Crystal & Space group & Case & Method & Remark & Ionization potential (IP) [eV] & measured \\
\hline
sapphire (Al$_2$O$_3$) & - & (0001) facet, 4.4 Å film & DFT-PBEsol & - & 5.6 & - \\
GeBiSbSe$_4$ & R3m & ultrathin sheet, 1 layer & rev-vdW-DF2 & doubtful & 5.9 & - \\
Zn$_2$PBr & R3m & ultrathin sheet, 2 layers & PBE+rVV10L & - & 4.1 & - \\
TeSe(100) surface & C2 & 22.3 Å film & DFT-PBEsol & - & 5.1 & - \\
GeSi$_2$N$_4$(010) surface & P2$_1$/m & 5.9 Å film & DFT-PBEsol & - & 6.2 & - \\
chalcopyrite ZnGeAs$_2$(110) surface & - & 10.2 Å film & DFT-PBEsol & - & 5.0 & - \\
Li3LaCSe & P3m1 & (11-20) surface, 4.0 Å film & AM05 & - & 2.6 & - \\
GaP(0001) surface & R$\bar{3}$m & 6.4 Å film & DFT (LDA) & - & 5.0 & GaP (F-43m): ionisation energy 6.01 eV \\
InAs & - & slab model of the (110) surface, about 9 Å thick, with P for the outermost As & HSE06@PBE & - & 5.5 & - \\
CdCl$_2$ & P$\bar{4}$m2 & ultrathin sheet, 3 layers & PBE0@PBE & - & 9.2 & - \\
orthorhombic PbCl$_2$(010) surface & - & 9.0 Å film & HSE06@PBE & - & 7.7 & - \\
GaAlO$_3$(11$\bar{2}$0) surface & R3c & 9.8 Å film & PBE+D3(BJ) & - & 7.2 & - \\
SnSiGe$_2$(100) surface & Pmn2$_1$ & 6.2 Å film, hydrogen-capped & DFT-PBEsol & - & 4.7 & - \\
Bi3SbS6 & - & neutral S vacancy (site 3 of 6) in a sheet, 30-atom cell & r2SCAN+D4 & - & 5.3 & - \\
AlAs & - & slab model of the (110) surface, about 14 Å thick, with Sb for the outermost As & DFT-PBE & - & 4.7 & - \\
SiGe & C2/c & (001) surface, 8.3 Å film, hydrogen-capped & DFT-PBE & - & 5.0 & - \\